* AsCuPPd2 (Pmm2, #25): LDA (remark: doubtful: it includes the strain energy of another functional's geometry) energy of mixing from Cu3PAs and Pd3PAs in the Pmm2 structure 21.10 meV/atom